Task: estimate the r2SCANh result for S1 Se1 Sn1 [Ima2, #46] (Ima2 order with 57% unlike pairs) (remark: doubtful: it includes the strain energy of another functional's geometry).
Answer: ΔE relative to the Ima2 ordered structure (71% unlike pairs) -2.030 meV/atom